Calculated properties

Formula; Symmetry; Method; Result
TaW₂ReP₄; P-6m2; HSE; computed energy gap 0.00 eV
K2Li4BiSb; Pmm2; r2SCAN+SOC; mean atomic volume 28.4 A^3/atom